Calculated properties

Compound & System & Functional & Remark & Result \\
\hline
first transition state in the aqueous cleavage of the Si-O bond of Si-OH at a corner of the cage Si4O6, whose other corners bear H (a cluster model of SiO2) by acid hydrolysis with H3O⁺ & 3 further explicit waters, etchant at 1 mol/L, associative path; at this point: Si-O forms & B3LYP-D4/C-PCM & - & Si–O distance to the leaving group 1.614 Å; magnitude of the imaginary wavenumber 97 cm-1; interatomic distance r(Si-O) for the developing bond 2.503 Å; ∠(incoming group···central atom–leaving group) 76 deg \\
first intermediate in the aqueous cleavage of the Si-O bond of SiF3-OAl(OH)2(H2O) (a cluster model of a silicate of Al) by HF with H3O⁺ & 3 further explicit waters, etchant at 1 mol/L, its parts already together, associative path; at this point: adduct & B3LYP-D4/C-PCM & - & Si–O distance to the leaving group 1.601 Å \\
third transition state in the aqueous cleavage of the Si-O bond of SiF3-OSn(OH)3 (a cluster model of a silicate of Sn) by water & 3 further explicit waters, in pure water, associative path; at this point: 2 H transfers & B3LYP-D4/C-PCM & - & Si–O distance to the leaving group 1.667 Å; magnitude of the imaginary wavenumber 497 cm-1 \\
second transition state in the aqueous cleavage of the Si-O bond of Si(OSiH3)2(O⁻)-OSiH3 (a cluster model of SiO2 in an alkali) by HF with H3O⁺ & 3 further explicit waters, etchant at 1 mol/L, its parts already together, associative path; at this point: H transfer & B3LYP-D4/C-PCM & - & Si–O distance to the leaving group 1.854 Å; magnitude of the imaginary wavenumber 519 cm-1 \\
intermediate along the hydrolytic pathway breaking the Si-O bond of Si(OSiH$_3$)$_3$-OH (cluster model for SiO$_2$) by water, aided by HF, in aqueous medium & 3 further explicit waters, etchant at 1 mol/L, associative path; at this point: adduct & B3LYP-D4/C-PCM & - & Si–O distance to the leaving group 1.998 Å \\
second transition structure along the aqueous reaction pathway for water-induced Si–O scission in SiO$_2$ modeled as a Si(OSiH$_3$)(OH)$_2$-OSiH$_3$ cluster & 6 further explicit waters, in pure water, associative path; at this point: H transfer & B3LYP-D4/C-PCM & - & Si–O distance to the leaving group 1.891 Å; magnitude of the imaginary wavenumber 517 cm-1 \\
intermediate in the aqueous cleavage of the Si-O bond of Si(CH3)3-OH (a cluster model of a low-k organosilicate) by OH⁻ & 3 further explicit waters, etchant at 1 mol/L, associative path; at this point: adduct & B3LYP-D4/C-PCM & - & Si–O distance to the leaving group 1.951 Å \\
third transition state in the aqueous cleavage of the Si-O bond of Si(OH)$_3$-OSi(OH)$_2$F (a cluster model of SiO$_2$) by acid hydrolysis with H$_3$O⁺ & 3 further explicit waters, etchant at 1 mol/L, associative path; at this point: Si-O breaks and H transfer & B3LYP-D4/C-PCM & a structure keeps a stray imaginary mode & Si–O distance to the leaving group 2.016 Å; magnitude of the imaginary wavenumber 442 cm-1 \\
gas-phase proton-transfer reaction Si(CH$_3$)$_4$ + CH$_3$CH$_2$OH → Si(CH$_3$)$_3$(OCH$_2$CH$_3$) + CH$_4$ & - & ωB97X-D3(BJ) & - & distance between the newly bonded Si and O atoms in the first product 1.66 Å; Si–O Mayer bond order in the first product (new bond) 1.13; Hirshfeld charge of Si in the first product 0.43 e; d(H–C) of the new bond in the second product 1.10 Å; Mayer bond order of the new H-C bond in the second product 1.00 \\
first transition state in the aqueous cleavage of the Si-O bond of Si(OSiH3)(CH3)2-OSiH3 (a cluster model of a low-k organosilicate) by HF with H3PO4 & 3 further explicit waters, etchant at 1 mol/L, its parts already together, associative path; at this point: Si-F forms and H transfer & B3LYP-D4/C-PCM & - & Si–O distance to the leaving group 1.761 Å; magnitude of the imaginary wavenumber 121 cm-1; interatomic distance r(Si-F) for the developing bond 2.153 Å; ∠(incoming group···central atom–leaving group) 173 deg \\
fifth transition state in the aqueous cleavage of the Si-O bond of SiF3-OAl(OH)3⁻ (a cluster model of a silicate of Al) by HF & 3 further explicit waters, etchant at 1 mol/L, associative path; at this point: Si-O breaks & B3LYP-D4/C-PCM & - & Si–O distance to the leaving group 2.896 Å; magnitude of the imaginary wavenumber 89 cm-1 \\
TS3 for Si–O cleavage by HF in the SiO$_2$ cluster model Si(OH)$_3$-OSi(OH)$_3$ in aqueous solution & 2 further explicit waters, etchant at 1 mol/L, associative path; at this point: Si-O breaks & B3LYP-D4/C-PCM & - & Si–O distance to the leaving group 2.190 Å; magnitude of the imaginary wavenumber 106 cm-1 \\
the second transition state in the aqueous cleavage of the Si-O bond of Si(CF3)(OH)2-OSiH3 (a cluster model of a low-k film or a silane's monolayer) by HF & 3 further explicit waters, etchant at 1 mol/L, associative path; at this point: H transfer & B3LYP-D4/C-PCM & - & Si–O distance to the leaving group 1.840 Å; magnitude of the imaginary wavenumber 419 cm-1 \\
fifth intermediate in the aqueous cleavage of the Si-O bond of Si(NH2)2(OH)-OSiH3 (a cluster model of silicon oxynitride) by water (helped by NH3) & 3 further explicit waters, etchant at 1 mol/L, associative path; at this point: adduct & B3LYP-D4/C-PCM & - & Si–O distance to the leaving group 1.748 Å \\
first transition state in the aqueous cleavage of the Si-O bond of SiF3-OAl(OH)2(H2O) (a cluster model of a silicate of Al) by HF2⁻ & 3 further explicit waters, etchant at 1 mol/L, associative path; at this point: Si-F forms & B3LYP-D4/C-PCM & - & Si–O distance to the leaving group 1.566 Å; magnitude of the imaginary wavenumber 83 cm-1; interatomic distance r(Si-F) for the developing bond 2.432 Å; ∠(incoming group···central atom–leaving group) 83 deg \\
first transition state in the aqueous cleavage of the Si-O bond of Si(OH)3-OB(OH)3⁻ (a cluster model of borosilicate glass) by HF with H3PO4 & 3 further explicit waters, etchant at 1 mol/L, its parts already together, associative path; at this point: Si-F forms & B3LYP-D4/C-PCM & - & Si–O distance to the leaving group 1.614 Å; magnitude of the imaginary wavenumber 176 cm-1; interatomic distance r(Si-F) for the developing bond 2.164 Å; ∠(incoming group···central atom–leaving group) 86 deg \\
the first intermediate in the aqueous cleavage of the Si-O bond of Si(OH)2F-OSi(OH)3 (a cluster model of SiO2) by H3PO4 & 1 further explicit water, etchant at 1 mol/L, associative path; at this point: adduct & B3LYP-D4/C-PCM & - & Si–O distance to the leaving group 1.661 Å \\
first transition state in the aqueous cleavage of the Si-O bond of Si(OH)F2-OH by H2F3⁻ & 3 further explicit waters, etchant at 1 mol/L, associative path; at this point: Si-F forms and H transfer & B3LYP-D4/C-PCM & - & Si–O distance to the leaving group 1.623 Å; magnitude of the imaginary wavenumber 98 cm-1; interatomic distance r(Si-F) for the developing bond 2.571 Å; ∠(incoming group···central atom–leaving group) 71 deg \\
the first intermediate in the aqueous cleavage of the Si-O bond of Si(OH)3-OSi(OH)3 (a cluster model of SiO2) by HF & 1 further explicit water, etchant at 1 mol/L, associative path; at this point: adduct & B3LYP-D4/C-PCM & - & Si–O distance to the leaving group 1.737 Å; Si–F bond distance (new bond) 1.719 Å; angle between the newly formed bond and the leaving-group bond 176 deg \\
second intermediate of the Si(OH)F$_2$–OSiH$_3$ cluster (modelling SiO$_2$) during acid hydrolysis of its Si–O bond with H$_3$O⁺ in water & 2 further explicit waters, etchant at 1 mol/L, associative path; at this point: adduct & B3LYP-D4/C-PCM & - & Si–O distance to the leaving group 1.821 Å \\
the second transition state in the aqueous cleavage of the Si-O bond of Si(OH)3-OB(OH)3⁻ (a cluster model of borosilicate glass) by F⁻ with NH4⁺ & 3 further explicit waters, etchant at 1 mol/L, its parts already together, associative path; at this point: H transfer & B3LYP-D4/C-PCM & - & Si–O distance to the leaving group 1.782 Å; magnitude of the imaginary wavenumber 734 cm-1 \\
the first transition state in the aqueous cleavage of the Si-O bond of Si(CH2OH)(OH)2-OSiH3 (a cluster model of a low-k film or a silane's monolayer) by F⁻ & 3 further explicit waters, etchant at 1 mol/L, associative path; at this point: Si-F forms & B3LYP-D4/C-PCM & - & Si–O distance to the leaving group 1.683 Å; magnitude of the imaginary wavenumber 145 cm-1; interatomic distance r(Si-F) for the developing bond 2.177 Å; ∠(incoming group···central atom–leaving group) 176 deg \\
the intermediate in the aqueous cleavage of the Si-O bond of Si(OSiH3)(OH)2-OSiH3 (a cluster model of SiO2) by acid hydrolysis with H3O⁺ & no further explicit waters, etchant at 1 mol/L, associative path; at this point: adduct & B3LYP-D4/C-PCM & - & Si–O distance to the leaving group 1.919 Å \\
fourth transition structure for aqueous hydrolysis of Si-O in Si(OSiH$_3$)(OH)$_2$-OSiH$_3$, as a cluster model of SiO$_2$ & 4 further explicit waters, in pure water, associative path; at this point: Si-O breaks & B3LYP-D4/C-PCM & - & Si–O distance to the leaving group 2.220 Å; magnitude of the imaginary wavenumber 114 cm-1 \\
first transition state in the aqueous cleavage of the Si-O bond of Si(NH2)2(OH)-OSiH3 (a cluster model of silicon oxynitride) by HF2⁻ with NH4⁺ & 3 further explicit waters, etchant at 1 mol/L, its parts already together, associative path; at this point: Si-F forms & B3LYP-D4/C-PCM & - & Si–O distance to the leaving group 1.638 Å; magnitude of the imaginary wavenumber 119 cm-1; interatomic distance r(Si-F) for the developing bond 2.449 Å; ∠(incoming group···central atom–leaving group) 178 deg \\
first transition state in the aqueous cleavage of the Si-O bond of Si(OH)3-OH by water & 2 further explicit waters, in pure water, associative path; at this point: Si-O forms and 2 H transfers & B3LYP-D4/C-PCM & - & Si–O distance to the leaving group 1.723 Å; magnitude of the imaginary wavenumber 436 cm-1; interatomic distance r(Si-O) for the developing bond 1.790 Å; ∠(incoming group···central atom–leaving group) 90 deg \\
third transition state in the aqueous cleavage of the Si-O bond of Si(OH)3-OAl(OH)2(H2O) (a cluster model of a silicate of Al) by HF with H3O⁺ & 3 further explicit waters, etchant at 1 mol/L, its parts already together, associative path; at this point: Si-O breaks & B3LYP-D4/C-PCM & - & Si–O distance to the leaving group 2.886 Å; magnitude of the imaginary wavenumber 52 cm-1 \\
aqueous-phase TS2 for H$_3$O⁺ acid hydrolysis of the Si-O bond in the SiO$_2$ model cluster Si(OSiH$_3$)F$_2$-OSiH$_3$ & 1 further explicit water, etchant at 1 mol/L, associative path; at this point: H transfer & B3LYP-D4/C-PCM & - & Si–O distance to the leaving group 1.790 Å; magnitude of the imaginary wavenumber 343 cm-1 \\
transition state in the aqueous cleavage of the Si-O bond of Si(CH2CH2CF3)(CH3)2-OSiH3 (a cluster model of a silylated oxide or low-k film) by H3PO4 & 3 further explicit waters, etchant at 1 mol/L, direct path with no adduct; at this point: Si-O forms, Si-O breaks and 3 H transfers & B3LYP-D4/C-PCM & - & Si–O distance to the leaving group 1.900 Å; magnitude of the imaginary wavenumber 516 cm-1; interatomic distance r(Si-O) for the developing bond 2.110 Å; ∠(incoming group···central atom–leaving group) 179 deg \\
the first transition state in the aqueous cleavage of the Si-O bond of Si(CH3)(OH)2-OSi(OH)3 (a cluster model of a low-k organosilicate) by HF with H3PO4 & 3 further explicit waters, etchant at 1 mol/L, its parts already together, associative path; at this point: Si-F forms and H transfer & B3LYP-D4/C-PCM & - & Si–O distance to the leaving group 1.694 Å; magnitude of the imaginary wavenumber 180 cm-1; interatomic distance r(Si-F) for the developing bond 2.134 Å; ∠(incoming group···central atom–leaving group) 172 deg \\